[DFT (r2SCAN)] Ta2SiGe3 (space group Cm, #8): total EPC strength λ = 0.287, electron MFP at 300 K = 13.44 nm
[r2SCAN+SOC] Nb5Mo3 (space group P4/mmm, #123): electronic density of states near the Fermi level (within about 0.2 eV) = 0.815 states/eV per atom
[r2SCAN+rVV10] Mg2YCu2 (space group I4/mmm, #139): electronic density of states near the Fermi level (within about 0.2 eV) = 0.558 states/eV per atom
[DFT (r2SCAN)] Rb2CuAuC4 (space group Pmmm, #47), at 1.5 GPa: theoretical direct gap Eg,dir = 1.746 eV